First-principles data

a-MgSiO<sub>3</sub>, reaction Mg-O + H2O → Mg-OH + H-O of one molecule with one Mg-O bond, at one 3.04 Å bond picked as typical, with the attacked Mg bonded to 5 O, and the leaving O to 2 Si at angles of 77° and 149° to the bond, with the molecule beside it, before it reacts | r2SCAN+rVV10 (remark: a learned potential made the glass; other bonds change too) | QTAIM charge of the attacked Mg center 1.72 e | Bader charge q(O) of the leaving atom -1.64 e | Bader charge on the O atom of the molecule -1.33 e | AIM charge on the hydrogen atom being transferred 0.65 e
the gas-phase reaction SiH2(NHMe2) → SiH2 + HNMe2 | a collision-limit estimate on ωB97M-V//PBE0-D3(BJ) (remark: not checked against measurements) | log₁₀ of the upper-bound high-pressure-limit rate coefficient in s⁻¹ at 200 °C 2.7 | log₁₀ of the upper-bound high-pressure-limit rate coefficient in s⁻¹ at 300 °C 5.3 | log₁₀ of the upper-bound high-pressure-limit rate coefficient in s⁻¹ at 400 °C 7.2
pristine monoclinic ZrO<sub>2</sub>(-111), C atom (bonded to 2 H, C and S) of intact adsorbed EtSH, areal coverage of 0.75 per square nanometer | PBEsol ΔSCF on r2SCAN+rVV10 geometries (remark: its lab check passed, but had no case like this) | C 1s core-electron binding energy (CEBE) from the adsorbate-free substrate's vacuum level on a scale anchored to one measured line 290.83 eV
MgO (space group Fm-3m), interstitial Ar | r2SCAN with HSE06 band edges (remark: the carriers may be the host's own; a lower state may be missing; the guest may have taken a host atom's site) | maximum stable charge state 2 e
amorphous SiO2 with 4.1 OH per nm², hexanethiol adsorbed, 1.45 nm² cell | transition-state theory on r2SCAN+rVV10 (remark: not checked against measurements; one patch of a glass that a learned potential made; the slab has a lower form) | Arrhenius desorption activation energy of the intact molecule at 250 °C 0.93 eV | log10 of the pre-exponential for desorption of the adsorbed molecule without reaction, in s⁻¹, at 250 °C 17.9 | log10 of the rate constant for non-dissociative desorption in s⁻¹ at 150 °C 6.9 | log10 of the rate constant for non-dissociative desorption in s⁻¹ at 250 °C 9.0 | log10 of the rate constant for non-dissociative desorption in s⁻¹ at 350 °C 10.4 | log10 of the rate constant for non-dissociative desorption in s⁻¹ at 450 °C 11.4
interstitially incorporated Ru in amorphous W<sub>4</sub>N, relaxed from the largest voids, site-averaged | PBEsol on r2SCAN geometries (remark: not checked against measurements; a learned potential made the glass) | solution energy relative to bulk Ru 0.91 eV
amorphous SiOCN with 11% H (modelled as Si40O40N18C10H14), reaction Si-O + NH3 → Si-NH2 + H-O of one molecule with one Si-O bond, at one 1.63 Å bond picked as typical, with the attacked Si bonded to 1 O, 2 N and 1 C, and the leaving O to 2 Si at an angle of 114° to the bond, with the molecule beside it, before it reacts | r2SCAN+rVV10 (remark: the glass is a bond-switching model) | Si···O separation of the attacked centre and the leaving atom 1.64 Å | distance of the molecule's nitrogen atom from the attacked silicon atom 4.60 Å | distance d(N–H) between the molecule's N and the H being transferred 1.02 Å | O···H distance (leaving atom to transferred atom) 2.27 Å
GaN (space group P6<sub>3</sub>mc), Mg substituting for Ga at an undissociated basal screw dislocation, Burgers vector 1/3⟨11-20⟩, line along ⟨11-20⟩, core structure: shuffle set, in the middle of a six-membered ring, one defect per 12.7 Å of line | DFT (r2SCAN) (remark: this method missed its lab check in Si) | defect–dislocation binding energy for q = -1, positive for attraction 0.70 eV
gas-phase dissociative electron attachment e⁻ + ZnEt(OSiMe3) → Zn(OSiMe3)⁻ + C2H5 | r2SCAN-D4//ωB97X-D3(BJ) (remark: not checked against measurements) | thermodynamic energy threshold E<sub>thr</sub> at 0 K 0.91 eV
an isolated pair of neutral Y and Tl atoms, lowest electronic state found, relative to the separate atoms | scalar-relativistic PBE0 (remark: not checked against measurements) | E<sub>int</sub> at R = 0.35 Å 10657.3 eV | E<sub>int</sub> at R = 0.4 Å 7347.5 eV | E<sub>int</sub> at R = 0.45 Å 5150.0 eV | E<sub>int</sub> at R = 0.5 Å 3673.1 eV | E<sub>int</sub> at R = 0.6 Å 2011.3 eV | E<sub>int</sub> at R = 0.7 Å 1182.6 eV
a-InZnO (In:Zn = 1:3), Zn atom (neighbours O at 1.95, 1.98 and 1.99 Å; H at 1.64 Å; nearest metal Zn at 2.77 Å; 1.64 Å from the defect) at an O vacancy holding two H (charge 0; as two H on metals; the missing O was bonded to 1 In and 3 Zn; nearest metals Zn at 1.9 Å, Zn at 2.1 Å, Zn at 2.2 Å, In at 2.3 Å and Zn at 3.0 Å) | r2SCAN ΔSCF (remark: not checked against measurements; a learned potential made the glass) | Zn 2p BE shift vs. mean Zn BE of the defect-free film -0.01 eV
monoclinic HfO2(010) between Mo(110) electrodes, O atom (bonded to 3 Hf at 2.02 to 2.17 Å; 4.4 Å into the monoclinic HfO2(010) from the electrode's outer plane) in a stack | LAK ΔSCF on r2SCAN geometries (remark: atoms' shifts narrowly missed their lab check; one small model of the interface; the oxide's binding energies are probably too high) | oxygen 1s photoelectron binding energy E<sub>b</sub> below the Fermi level, calibrated to one experimental reference line 530.69 eV
amorphous indium gallium zinc oxide with an atomic ratio of In:Ga:Zn = 1:1:2, O atom (bonded to 2 In and 2 Zn; 3.24 Å from the defect) at interstitial H (charge +1; as a hydroxyl; nearest metals Zn at 2.3 Å, Zn at 2.5 Å, Ga at 2.5 Å, In at 2.9 Å and Ga at 3.0 Å) | DFT (r2SCAN) (remark: not checked against measurements; a learned potential made the glass; without the cell's charged background, about 0.2 eV higher per unit of positive charge; with the core hole its sign may differ) | O 1s binding energy shift without final-state effects, relative to the O average in the defect-free film 0.11 eV | O 1s BE shift (initial state only, same atom, defective minus pristine) 0.22 eV
a free-standing (100) film of 5 cation layers cut from rutile (P42/mnm) TiO2, bare | one-shot HSE06 on r2SCAN+rVV10 orbitals and geometries (remark: not checked against measurements; these methods wrongly put other TiO2 phases below rutile) | formation energy from the bulk rutile polymorph (P42/mnm) 266.7 meV per cation
polar orthorhombic (Pca21) ZrO2 with Se on 1.56% of the anion sites, supercell of Zr<sub>32</sub>O<sub>63</sub>Se, σ<sub>ij</sub> = 0 for all components | DFT-PBEsol (remark: not checked against measurements) | K<sub>VRH</sub> 200 GPa | G<sub>H</sub> 98 GPa
gas-phase dissociative electron attachment e⁻ + HfCl3(SMe) → HfCl3⁻ + SMe | B2GP-PLYP-D3(BJ)//ωB97X-D3(BJ) (remark: not checked against measurements) | thermodynamic energy threshold E<sub>thr</sub> at 0 K 2.63 eV